Computed values

* MoF6 + Al(CH3)2Cl → MoClF5 + Al(CH3)2F ligand-exchange transition state in the gas phase, singlet channel, step 1 out of 2: ωB97X-D3(BJ) Al-F distance (bond that the reaction forms) 2.01 Å, Al-F Mayer bond order (bond that the reaction forms) 0.26
* intermediate species in the vapor-phase ligand exchange of ZrF4 with AlI3 producing ZrF3I and AlFI2, singlet, both breaking and forming bonds present, off the reaction path: ωB97X-D3(BJ) Al-F distance (bond that the reaction forms) 1.75 Å, Al-F Mayer bond order (bond that the reaction forms) 0.75